## gaseous Al(iPr)3, name: triisopropylaluminium
ωB97M-V without VV10//ωB97X-D3(BJ) results
remark: not checked against measurements
mean static electronic polarizability: 20.7 Å³

## low-density a-InGaZnO$_{4}$ model with ρ = 5.53 g·cm⁻³, In atom (neighbours O at 2.05, 2.05, 2.09, 2.13 and 2.46 Å; nearest metal In at 3.28 Å; 4.41 Å from the defect) at interstitial H (charge 0; as H on metal; nearest metals Zn at 1.8 Å, In at 2.2 Å, In at 3.0 Å, Zn at 3.1 Å and Zn at 3.3 Å)
LAK on r2SCAN geometries results
remark: a learned potential made the glass; the structure isn't a minimum in HSE06; this form is never the stable one in HSE06
net s spin on the atom (in its PAW sphere): -0.003 electrons
net p spin on the atom (in its PAW sphere): -0.002 electrons
net d spin on the atom (in its PAW sphere): 0.004 electrons

## bare CoSi2(111), ending in a Si-Co-Si trilayer, intact adsorbed SiH2(NMe2)2, coverage 0.91 per nm²
r2SCAN on r2SCAN+rVV10 geometries results
remark: partly dissociated, with a bond stretched by over 18%
work function with the adsorbate: 4.03 eV

## silicon-I, Au$_{\mathrm{i}}$ defect, q = +1
GGA-PBEsol results
remark: from a small supercell, whose images affect the defect strongly
distance from Au to Si (the 6 nearest Si): 2.44 Å

## a-InZnO (In:Zn = 2:1), O atom (bonded to 4 In; 2.85 Å from the defect) at interstitial H (charge -1; as a hydroxyl; nearest metals In at 2.6 Å, Zn at 2.7 Å, In at 2.7 Å, In at 2.7 Å and Zn at 2.8 Å)
r²SCAN results
remark: such values missed their lab check; a learned potential made the glass; it may ionize in a larger cell; metals trap two of the electrons, and in HSE06 such forms are almost never as stable as charge +1
quadrupole coupling C_Q of ¹⁷O: 1.81 MHz
field-gradient asymmetry η: 0.66

## hydrogenated amorphous silicon carbonitride (SiCN:H) with 39% H (modelled as Si36N22C28H54), reaction Si-H + H2S → Si-SH + H2 of one molecule with one Si-H bond, at one 1.49 Å bond picked as typical, with the attacked Si bonded to H at 1.49, N at 1.74, N at 1.75 and C at 1.88 Å, and the leaving H to 1 Si
r2SCAN+rVV10 results
remark: the glass is a bond-switching model
calculated gap of the cell at Γ (before the molecule comes): 4.08 eV
calculated gap of the cell at Γ (with the molecule beside it, before it reacts): 4.08 eV
calculated gap of the cell at Γ (at the transition state): 3.27 eV
calculated gap of the cell at Γ (in the product): 3.93 eV

## amorphous Ga-Zn oxide (Ga:Zn = 5:1), O atom (bonded to 3 Ga; to 4 Ga without the defect; 2.48 Å from the defect) at interstitial H (charge -1; as a hydroxyl; nearest metals Ga at 2.5 Å, Ga at 2.6 Å, Ga at 2.6 Å, Ga at 2.7 Å and Ga at 2.8 Å)
r²SCAN results
remark: not checked against measurements; a learned potential made the glass; metals trap two of the electrons, and in HSE06 such forms are almost never as stable as charge +1; without the cell's charged background, about 0.2 eV higher per unit of positive charge; with the core hole its sign may differ
initial-state O 1s binding-energy shift (relative to its element's mean in the defect-free film): 0.04 eV
initial-state O 1s binding-energy shift (relative to the same atom without the defect): 0.00 eV

## gaseous WF3Cl3, name: trichlorotrifluorotungsten
B2GP-PLYP-D3(BJ)//ωB97X-D3(BJ) results
remark: not checked against measurements
vertical ionization energy: 11.70 eV
adiabatic ionization energy: 10.80 eV
vertical electron affinity: 3.53 eV
adiabatic electron affinity: 3.82 eV
anion vertical detachment energy: 4.04 eV

## regular Si-N bond near the interface of nitrided SiO2 on Si(001), 1.5 Å into the amorphous SiO2 from interface 1, total charge 0, reaction: Si-N + H2 → Si-H + H-N
HISS + transition-state theory with a kT/h prefactor results
remark: one path at one site in one model; may include a change elsewhere in the stack; not checked against measurements
log10 of the zero-point-corrected reverse rate per second (at 125 °C): -12.3
log10 of the zero-point-corrected reverse rate per second (at 400 °C): -1.8

## the gas-phase reaction GaMe3(OH2) → GaMe3 + H2O
CCSD(T)//PBE0-D3(BJ) results
bond dissociation enthalpy at 298 K: 37.8 kJ/mol

## t-phase (P42/nmc) HfO$_{2}$ with Mo dopants on 6.25% and compensating vacancies on 3.12% of the cation sublattice, cell and ions relaxed to zero stress, single Hf$_{29}$Mo$_{2}$O$_{64}$ SQS cell
GGA-PBEsol results
remark: the same calculation in r2SCAN+rVV10 missed its lab check; the tetragonal cell is distorted, and is tetragonal only on average
energy relative to the polar Pca21 phase: 25.9 meV per formula unit

## the reaction CoO* → Co* + O* on Co(0001)
RPBE//rev-vdW-DF2 results
remark: this method puts whole depositions too far uphill
reaction energy (each species adsorbed separately): -0.27 eV

## O vacancy with added N near the amorphous Al$_{2}$O$_{3}$/amorphous InGaZnO$_{4}$ interface, d$_{int}$ = 6.4 Å (in a-InGaZnO$_{4}$, from interface #1)
TASK results
remark: one site in one model; a metastable level in HSE06; the glass itself may hold the carrier; the same calculation in HSE06 missed its lab check
transition level above valence band of amorphous InGaZnO4 (0/-1): 0.54 eV

## beta-Si3N4 [P63/m], B on Si's site next to C on N's site, charge -1, spin 1/2, on the N site with 3 Si at a mean 1.73 Å, about Cs symmetry, nucleus: B with 3 N at 1.62 Å and 1 C at 1.64 Å, part of the defect, 1.64 Å from the atom with the most spin
r2SCAN on HSE06 geometries results
quadrupole coupling eQVzz/h of ¹¹B: -1.16 MHz
net spin on the atom (in its Voronoi cell): -0.007 electrons

## polar orthorhombic (Pca21) ZrO$_{2}$, (111) thin film, +2% epitaxial strain, lowest unconstrained path found for ferroelectric switching of 32 f.u.
HSE06 on r2SCAN+rVV10 geometries results
remark: not checked against measurements
switching barrier: 24.2 meV per formula unit

## gaseous ZnEt(iPr), name: ethyl(isopropyl)zinc
r2SCAN-D4//ωB97X-D3(BJ) results
remark: not checked against measurements
adiabatic ionization energy: 7.52 eV

## reaction TiCp(NH)Cl* → TiCpNCl* + H* on N/Ti-terminated TiN(100)
harmonic transition-state theory on RPBE//rev-vdW-DF2 results
log10 of the forward rate constant in s⁻¹ (200 °C): -2.7
log10 of the forward rate constant in s⁻¹ (300 °C): 0.0
log10 of the forward rate constant in s⁻¹ (400 °C): 1.9
log10 of the backward rate constant in s⁻¹ (300 °C, per site at unit coverages): 6.9

## O vacancy with added N near the amorphous Al$_{2}$O$_{3}$/amorphous InGaZn$_{4}$O$_{7}$ interface, d$_{int}$ = 6.4 Å (in a-InGaZn$_{4}$O$_{7}$, from interface #1)
HISS results
remark: one site in one model; a metastable level in HSE06; the same calculation in HSE06 missed its lab check
transition level above valence band of amorphous InGaZn4O7 (0/-1): 1.41 eV

## 3C-SiC (F-43m) with Ga on 6.25% of the Si sites (3.0×10²¹ cm⁻³), periodic array of neutral dopants, at the undoped r2SCAN lattice
r²SCAN results
remark: not checked against measurements
mean linear lattice strain if the cell were freed: 0.421 %
linear lattice strain per dopant density: 1.39 Å³
calculated change in the band gap from the dopants' lattice strain alone: 0.008 eV

## otherwise H-covered 4H-SiC(000-1) with bilayer steps, reaction SiH3CH3(g) → SiH2CH3* + H* (dissociative adsorption) at two neighbouring atoms of a step's edge (bare Si and bare Si), 2.62 nm² cell
RPBE//r2SCAN+rVV10 results
remark: r2SCAN+rVV10 missed its lab check on barriers; a barrierless path may exist; a spin crossing wasn't calculated; a structure isn't fully relaxed; its electronic state is in doubt
transition-state energy (relative to the separated reactants): 0.29 eV

## Ag [Fm-3m], slip by 1/6[11-2] on (111), beside an intrinsic fault, as in twinning
PBEsol on r2SCAN geometries results
remark: not checked against measurements
unstable stacking fault energy (relaxed only along the normal, relative to the perfect crystal): 134 mJ/m²
fault energy after the whole slip (relaxed only along the normal, relative to the perfect crystal): 27.5 mJ/m²

## CH$_{2}$C(C)O_ads on molybdenum (321)
rev-vdW-DF2 results
shortest bond from adsorbate C to surface Mo: 2.09 Å
shortest bond from adsorbate O to surface Mo: 2.07 Å
longest C-C bond length within the adsorbate: 1.45 Å
longest C-H bond length within the adsorbate: 1.10 Å
C-O bond length within the adsorbate: 1.41 Å

## gas-phase dissociative electron attachment e⁻ + BCl(NMe2) → B(NMe2) + Cl⁻
CCSD(T)//ωB97X-D3(BJ) results
remark: not checked against measurements
thermochemical threshold energy at 0 K: 0.12 eV

## Si$_{0.5}$Ge$_{0.5}$(100)-(2×1):H (one H per dimer atom), etch step (*Ge)(*GeH)(*Si)Si(OH) + H2O(g) → (*GeH)(*Si)Si(OH)2 + *GeH (H2O breaking the Si-Ge back bond), scission of the 2.40 Å bond at the Si center initially coordinated by one O (1.66 Å), one Si (2.36 Å) and two Ge (2.40, 2.47 Å), 1.22 nm² cell
r2SCAN+rVV10 results
remark: one random arrangement of the alloy
length of the new Si-O bond in the product: 1.65 Å
length of the new Ge-H bond in the product: 1.54 Å

## AlN(0001) surface terminated by NH$_{2}$ on three quarters of the top Al and by NH$_{3}$ on the remaining quarter, reaction N-H* + RuCp2 → N-Ru(C5H5)* + CpH (RuCp2 = bis(cyclopentadienyl)ruthenium), 1.00 nm² supercell
r2SCAN+rVV10 results
remark: the polar slab has an unscreened field
length of the new Ru-N bond in the product: 2.21 Å

## near-interface N dangling bond back-bonded to two Al and one Ga for SiO$_{2}$ on polar Al$_{0.25}$Ga$_{0.75}$N faces, 1.0 Å deep in Al$_{0.25}$Ga$_{0.75}$N, interface 2, N-face (000-1) Al$_{0.25}$Ga$_{0.75}$N/SiO$_{2}$
HSE results
remark: one site in one model; this method failed its lab check on Si and SiC
vertical level above valence band of Al0.25Ga0.75N (charge 0 to -1): 2.73 eV
relaxation energy after the vertical transition (charge 0 to -1): 0.94 eV
vertical level above valence band of Al0.25Ga0.75N (charge -1 to 0): 0.91 eV
relaxation energy after the vertical transition (charge -1 to 0): 0.87 eV
mass-weighted displacement ΔQ between the charge states (0/-1): 2.4 amu^½ Å

## amorphous In-Ga-Zn oxide (In:Ga:Zn = 1:3:2), O atom (bonded to 1 In and 2 Ga; 3.30 Å from the defect) at an O vacancy holding one H (charge +1; as H on metal; the missing O was bonded to 2 Ga and 1 Zn; nearest metals Ga at 1.7 Å, Zn at 1.9 Å, Ga at 2.1 Å, Ga at 2.9 Å and In at 3.5 Å)
r²SCAN results
remark: such values missed their lab check; a learned potential made the glass
quadrupole coupling C_Q of ¹⁷O: 4.57 MHz
field-gradient asymmetry η: 0.54

## α-cristobalite SiO2(101) with 4.9 single silanols per nm², band of the bend of OH bonded to Si (mixed with the Si-O stretch of OH bonded to Si; motion of the slab's own bonds; 4 modes per cell) at the reacting site before the step O-H* + SiMe2(NMe2)2 → O-SiMe2(NMe2)* + HNMe2, 1.6 nm² cell
r2SCAN+rVV10 results
remark: such values missed their lab check in r2SCAN+rVV10
harmonic wavenumber of the band's lowest mode: 949 cm-1
harmonic wavenumber of the band's highest mode: 983 cm-1
harmonic wavenumber (as seen by a field normal to the surface): 950 cm-1
harmonic wavenumber (as seen by a field parallel to the surface): 962 cm-1

## the reaction SiClOCH3* → SiOCH3* + Cl* on Si-terminated TaSi2(10-12)
rev-vdW-DF2 results
remark: this method missed its lab check
activation barrier from the adsorbed reactant: 0.39 eV

## pristine (110) facet of InP, reaction As (adatom) + P (top layer) → As (top layer) + P (adatom) (incorporation of an adatom), 1.47 nm² supercell
HSE06-D3(BJ)//r2SCAN+rVV10 results
remark: not checked against measurements
incorporation energy (negative if favourable): -0.02 eV

## gaseous AlCpCl, name: chloro(cyclopentadienyl)aluminium
ωB97X-D3(BJ) results
Hirshfeld charge on the Al atom: 0.34 e
Hirshfeld charge on the cyclopentadienyl ligand: -0.07 e
Hirshfeld charge on the Cl atom: -0.27 e
Hirshfeld spin population on the Al atom: 0.70
Hirshfeld spin population on the cyclopentadienyl ligand: 0.17
Hirshfeld spin population on the Cl atom: 0.13

## the reaction Mo(N(CH3)2)(NH)* → Mo(NH)* + N(CH3)2* on Mo/N-terminated β-Mo2N(001)
optB88-vdW//rev-vdW-DF2 results
remark: this method puts whole depositions too far uphill; the program warned about an electronic state
reaction energy (each species adsorbed separately): 1.15 eV